Computed values

Task: estimate the r2SCAN meta-GGA result for HgPd2Cs2 (Immm, #71).
Answer: mean atomic volume 30.8 Å³ per atom

Q: What does r2SCAN+rVV10 give for tetragonal SnBaF4(001) surface?
A: The electron affinity E_ea calculated with a semilocal XC functional is 2.24 eV and the ionization energy (IE) calculated with a semilocal XC functional is 6.15 eV.

Task: estimate the r2SCAN+rVV10 result for In2TeO6 (P321).
Answer: mean atomic volume 12.3 Å³ per atom

Task: estimate the HSE06 hybrid DFT result for SrTl2O4 (Pnma, #62).
Answer: calculated smallest direct band-gap energy E_g,dir 1.19 eV

Task: estimate the r2SCAN meta-GGA result for VTi4Si3 (P-31m, #162) (remark: the magnetic order is undecided).
Answer: maximum on-site magnetic moment 0.26 Bohr magnetons, magnetization 0.03 T, abs(P(E_F)) 9 % and energy gain of the FM state over the most stable alternative spin configuration 1 meV per magnetic atom

Q: What does RPBE give for antiperovskite InSc3N(100) surface?
A: The ΔE_ads of undissociated N2 at the RPBE level is -3.00 eV.

Task: estimate the HSE06 hybrid DFT result for alpha-Ga2O3.
Answer: calculated E_g 4.64 eV
Measurements on it find a band gap of 5.1 eV (α, corundum).

Task: estimate the r2SCAN meta-GGA result for GaCdCuS3 (Cm, #8).
Answer: B_0 74 GPa

Q: What does r2SCAN meta-GGA give for Se in an interstitial position in Nb3C (Pmmn, #59) (remark: with one C atom pushed out of its site, with the framework broken)?
A: The E_bind (single Se interstitial) is -1.97 eV.

Task: estimate the r2SCAN meta-GGA result for PtSn11O24 (Pmmm).
Answer: net magnetization 0.00 μ_B/atom

Task: estimate the r2SCAN+rVV10 result for SnCu2BaSe4 (Ama2, #40).
Answer: E_form -0.87 eV atom⁻¹

Q: What does r2SCAN meta-GGA give for CdPt2Gd2(100) surface (P4/mbm, #127)?
A: The E_vac − E_F is 3.68 eV.